Simulation summary

At the r²SCAN level, RbTlP (space group C2/m) shows a crystal density of 5.850 g/cm^3, an avg. NN distance rNN of 2.937 Å, a cell parameter a of 11.71 Å, a b-axis lattice constant of 4.309 Å, a lattice parameter c of 8.427 Å and a β (conventional cell) of 121.1 degrees.
According to r²SCAN, Mo2CuCo5 (space group Amm2) (remark: doubtful: a missing or small moment may come from starting with too little spin, or none) has a crystal density of 10.03 g/cm^3, an avg. NN distance rNN of 2.474 Å, a cell parameter a of 4.093 Å, a b-axis lattice constant of 5.120 Å, a lattice parameter c of 8.695 Å and an average nearest-neighbor distance at the 12-coordinate Cu site of 2.528 Å.
According to r²SCAN, AuPdNiGa (space group Pmmm) has a crystal density of 12.64 g/cm^3, an avg. NN distance rNN of 2.667 Å, a cell parameter a of 3.744 Å, a b-axis lattice constant of 3.800 Å, a lattice parameter c of 3.986 Å and an average nearest-neighbor distance at the 12-coordinate Au site of 2.718 Å.
According to r²SCAN, AgAlHBr3 (space group P1) has a crystal density of 3.539 g/cm^3, an avg. NN distance rNN of 2.006 Å, a cell parameter a of 5.735 Å, a b-axis lattice constant of 6.274 Å, a lattice parameter c of 6.333 Å and an average distance from the H site to its first coordination shell of 1.655 Å.
At the r²SCAN level, stibivanite-2M (Sb2VO5) (magnetic moments reversed on every other (001) plane) shows a crystal density of 5.240 g/cm^3 and an avg. NN distance rNN of 1.896 Å. In the lab, Sb2VO5 (stibivanite, C2/c) shows a density of 5.12 g/cm³.
According to HSE06, MgCdTe2 (space group P-4m2) has a crystal density of 4.712 g/cm^3, an avg. NN distance rNN of 2.810 Å, a cell parameter a of 4.612 Å, a lattice parameter c of 6.493 Å and an average nearest-neighbor distance at the 4-coordinate Te site of 2.820 Å.
At the r²SCAN level, CuAl3As2S2 (space group P-4m2) shows a crystal density of 3.627 g/cm^3, an avg. NN distance rNN of 2.357 Å, a cell parameter a of 3.888 Å, a lattice parameter c of 10.86 Å and an average nearest-neighbor distance at the 4-coordinate S site of 2.320 Å.
According to r²SCAN, Ru3Cu2Al5 (space group P2/m) has a crystal density of 7.149 g/cm^3, an avg. NN distance rNN of 2.546 Å, a cell parameter a of 6.489 Å, a b-axis lattice constant of 3.047 Å, a lattice parameter c of 6.647 Å and a β (conventional cell) of 92.55 degrees.
At the r²SCAN level, Mg4HfTiO8 (space group P-1) shows a crystal density of 4.423 g/cm^3, an avg. NN distance rNN of 1.958 Å, a cell parameter a of 5.697 Å, a b-axis lattice constant of 5.985 Å, a lattice parameter c of 5.990 Å and an average nearest-neighbor distance at the 6-coordinate Hf site of 2.085 Å.
According to r²SCAN, Au5Mn2Sb (space group I4/mmm) has a crystal density of 13.96 g/cm^3, an avg. NN distance rNN of 2.817 Å, a cell parameter a of 4.163 Å, a lattice parameter c of 16.70 Å and an average nearest-neighbor distance at the 12-coordinate Au site of 2.973 Å.
According to r²SCAN, CsTiSe2 (space group C2/c) has a crystal density of 3.912 g/cm^3, an avg. NN distance rNN of 2.797 Å, a cell parameter a of 7.854 Å, a b-axis lattice constant of 12.93 Å, a lattice parameter c of 6.132 Å and a β (conventional cell) of 112.5 degrees.
At the GGA-PBEsol level, Ti8Cr (space group I4/mmm) shows a crystal density of 5.037 g/cm^3, an avg. NN distance rNN of 2.654 Å, a cell parameter a of 9.647 Å, a lattice parameter c of 3.081 Å and an average distance from the Ti site to its first coordination shell of 2.868 Å.